Calculated properties

DFT (PBEsol) run on NbVC2 (P3m1), on the lattice of NbSiC2 finished: average nearest-neighbor distance = 1.964 Å, average V-site bond length (4 nearest neighbors) = 1.943 Å
r2SCAN meta-GGA run on cristobalite-like BPO4, +3% biaxial strain in the (100) plane, other dimensions held finished: average nearest-neighbor distance = 1.481 Å
DFT (PBEsol) run on LuAl3 (Pm-3m), on the lattice of ScAl3 finished: average nearest-neighbor distance = 2.879 Å, average Lu-site bond length (12 nearest neighbors) = 2.879 Å
DFT (PBEsol) run on Ga2PSb (P-4m2), on the lattice of In2PSb finished: average nearest-neighbor distance = 2.645 Å, average Ga-site bond length (4 nearest neighbors) = 2.687 Å
DFT (PBEsol) run on antiperovskite Sr3NSb (Pm-3m), +2.4% biaxial strain in the (111) plane, other dimensions held finished: average nearest-neighbor distance = 2.816 Å, shortest N nearest-neighbour distance = 2.606 Å, maximum first-shell bond length around nitrogen = 2.606 Å
DFT (PBEsol) run on Ti3BPb (Pm-3m), on the lattice of Sc3BPb finished: average nearest-neighbor distance = 2.507 Å, average Ti-site bond length (2 nearest neighbors) = 2.315 Å
DFT (PBEsol) run on monoclinic Ga2S3 (Cc) (remark: doubtful) finished: average nearest-neighbor distance = 2.246 Å
r2SCAN meta-GGA run on AgReO4 (I41/a) (remark: doubtful) finished: average nearest-neighbor distance = 1.876 Å
DFT (PBEsol) run on ScInN2 (P3m1), +3.6% biaxial strain in the (0001) plane, other dimensions held finished: average nearest-neighbor distance = 2.152 Å, shortest In nearest-neighbour distance = 2.205 Å, maximum first-shell bond length around indium = 2.213 Å
r2SCAN meta-GGA run on CaSnF6 (Fm-3m), on the lattice of CaPbF6 finished: average nearest-neighbor distance = 2.035 Å, average Sn-site bond length (6 nearest neighbors) = 1.994 Å
DFT (PBEsol) run on NaZnAs (P4/nmm), on the lattice of NaFeAs finished: average nearest-neighbor distance = 2.608 Å, average Zn-site bond length (4 nearest neighbors) = 2.493 Å
DFT (PBEsol) run on hexagonal La2O3 (P-3m1), +2.4% biaxial strain in the (0001) plane, other dimensions held finished: average nearest-neighbor distance = 2.466 Å, shortest O nearest-neighbour distance = 2.395 Å, maximum first-shell bond length around oxygen = 2.750 Å
DFT (PBEsol) run on rock-salt BaS (Fm-3m), +2% biaxial strain in the (001) plane, other dimensions held finished: average nearest-neighbor distance = 3.171 Å, shortest S nearest-neighbour distance = 3.171 Å, maximum first-shell bond length around sulfur = 3.234 Å
DFT (PBEsol) run on omega-phase Ti, +1% uniaxial strain along [1-100], other dimensions held finished: average nearest-neighbor distance = 2.674 Å, shortest Ti nearest-neighbour distance = 2.612 Å, maximum first-shell bond length around titanium = 2.980 Å
DFT (PBEsol) run on Rb2Te (Fm-3m), on the lattice of Rb2Se finished: average nearest-neighbor distance = 3.445 Å, average Te-site bond length (8 nearest neighbors) = 3.445 Å
DFT (PBEsol) run on AgCuRu (P3m1), on the lattice of AgCuAl finished: average nearest-neighbor distance = 2.594 Å, average Ru-site bond length (12 nearest neighbors) = 2.745 Å
DFT (PBEsol) run on half-Heusler YNiSb, +3.6% biaxial strain in the (001) plane, other dimensions held finished: average nearest-neighbor distance = 2.781 Å, shortest Ni nearest-neighbour distance = 2.781 Å, maximum first-shell bond length around nickel = 2.781 Å
DFT (PBEsol) run on BeZn2S2Se (P3m1), +3% biaxial strain in the (0001) plane, other dimensions held finished: average nearest-neighbor distance = 2.266 Å, shortest Zn nearest-neighbour distance = 2.332 Å, maximum first-shell bond length around zinc = 2.451 Å
DFT (PBEsol) run on Zn2SSe (P3m1), -1.5% biaxial strain in the (0001) plane, other dimensions held finished: average nearest-neighbor distance = 2.326 Å, shortest Se nearest-neighbour distance = 2.386 Å, maximum first-shell bond length around selenium = 2.423 Å
DFT (PBEsol) run on V3Ir (Pm-3n), on the lattice of Ti3Ir finished: average nearest-neighbor distance = 2.550 Å, average V-site bond length (14 nearest neighbors) = 2.879 Å
DFT (PBEsol) run on Al2BAs3 (I-4m2), on the lattice of Al2BP3 finished: average nearest-neighbor distance = 2.201 Å, average As-site bond length (4 nearest neighbors) = 2.243 Å
DFT (PBEsol) run on Zn2STe (P-4m2), +3% biaxial strain in the (001) plane, other dimensions held finished: average nearest-neighbor distance = 2.479 Å, shortest Zn nearest-neighbour distance = 2.429 Å, maximum first-shell bond length around zinc = 2.630 Å
DFT (PBEsol) run on MgO, -1.5% biaxial strain in the (001) plane, other dimensions held finished: average nearest-neighbor distance = 2.077 Å, shortest O nearest-neighbour distance = 2.077 Å, maximum first-shell bond length around oxygen = 2.108 Å
DFT (PBEsol) run on ZrVC (R3m), on the lattice of ZrTiC finished: average nearest-neighbor distance = 2.144 Å, average V-site bond length (3 nearest neighbors) = 2.058 Å